Simulation summary

According to DFT (r2SCAN), Sn2NiLa (#63) (crystal structure from r2SCAN, cell edges a, c, b in order of increasing length) has a ⟨vF⟩ of 5.93 ×10⁵ m/s.